When the recoil ejection of Br from the surface of Si(100)-(2×1), with one Br on each dimer atom (kick along the outward normal to the Br atom, which has 1 Br-Si bond to the surface and is outermost, 1.18 nm² cell at 0 K) is calculated with r²SCAN molecular dynamics (remark: not checked against measurements), the outward kinetic energy of the emitted bromine atom far from the surface, estimated for a recoil of 4.879 eV is 0.16 eV and the outward kinetic energy of the emitted bromine atom far from the surface, estimated for a recoil of 5.238 eV is 0.66 eV.